Computed values

Calculations on a Ga-for-Si substitution in 4H-SiC in P63mc (4H polytype, hexagonal (h) Si site, charge -1) with DFT (PBEsol) (remark: from a small supercell, whose images affect the defect strongly) yield a distance from Ga to C (the 3 nearest C) of 1.98 Å, a stretching force constant between Ga and C (the 3 nearest C) of 8.6 eV/Å², a distance from Ga to C (the 4th nearest C) of 2.00 Å and a stretching force constant between Ga and C (the 4th nearest C) of 7.8 eV/Å².